Calculated properties

We ran LDA on CuTi4Al5 [P4/mmm] and found that its volume is 14.7 Å³ per atom.